DFT results

cubic strontium palladium zirconium oxide (Sr₇Pd₂₄ZrO₃₂) (space group No. 204) | r²SCAN | shear modulus: 68 GPa | Young's modulus E: 180 GPa
tetragonal V₄Ni₅ intermetallic (space group No. 139) | r²SCAN | shear modulus: 73 GPa | Young's modulus E: 195 GPa
monoclinic barium vanadium oxide (BaV₄O₈) (space group No. 12) | r2SCAN+U | shear modulus: 35 GPa | Young's modulus E: 91 GPa
DyPt2In (space group P63/mmc) | GGA-PBEsol | shear modulus: 42 GPa | Young's modulus E: 115 GPa